Computed values

With r2SCAN+rVV10, we obtain for a vacuum-separated ZrO2 (001) slab containing 6 cation planes and constructed from the non-centrosymmetric orthorhombic structure (space group Pca2_1) (polar axis [001], 1×2 slab with 2 OH⁻ added to the positively poled face and 2 H⁺ to the negatively poled face, 2 Zr replaced by Ga and 1 O removed per 53 Å² cell, Ga in the outermost cation layer of the positively poled face) (remark: this method missed its lab check; includes a lasting rearrangement of the host; the doped film is only metastable with the dopants in the middle; includes a rearrangement of a face with the dopants in the middle) a segregation energy from the film's middle (negative if favorable) of -0.688 eV per Ga.

With LDA on r2SCAN+rVV10 geometries, we obtain for a free-standing (001) film of 6 cation layers cut from monoclinic (P21/c) Hf0.5Zr0.5O2 (Hf and Zr in alternate planes, 2×1 cell, bare, doped with 2 Ga for Hf and 1 O vacancy per 53 Å² cell, dopants in the outermost cation layer at the face with the lower vacuum level before doping) (remark: the same calculation in r2SCAN+rVV10 missed its lab check; the doped film is only metastable with the dopants in the middle) a segregation energy from the film's middle (negative if favorable) of -1.086 eV per Ga.